formula  space group  system  theory  remark  computed energy band gap [eV]
Ba2TiTaO6  P4/mmm, tetragonal  in the Ba2ZrTaO6 lattice  rMS-RPBEl  -  0.00
NaTlO2  R3m, rhombohedral  -  hybrid DFT (HSE06)  -  1.77
Y2Zr2GeSi  P4mm, tetragonal  -  SCAN  -  0.00
Ag4InSn  Amm2  -  hybrid DFT (HSE06)  -  0.00
MnAl2  P4/mmm, tetragonal  -  rev-vdW-DF2  doubtful: the cell isn't fully relaxed  0.00
Ag2PbSnS2Se2  C2  -  hybrid DFT (HSE06)  -  1.54
Sr2GaGe  Amm2, orthorhombic  in the Ca2GaGe lattice  hybrid DFT (HSE06)  -  0.00
Mg2CdZnO4  R3m, rhombohedral  uniaxial [0001] strain of +3%  LDA (VWN)  -  1.29